{"compound": "Mn₂MgO₈", "space_group": "P3̄m1, trigonal", "system": "2D form, layer count 1", "method": "rVV10", "ionization energy [eV]": 8.5}